Calculated properties

Tl4HgS2 (P-1)
functional: r2SCAN+SOC
remark: doubtful: it includes the strain energy of another functional's geometry
energy of formation: -0.28 eV per atom

NiCoSrP2 (I-4m2)
functional: HSE
remark: doubtful: it includes the strain energy of another functional's geometry
energy of formation: -0.78 eV per atom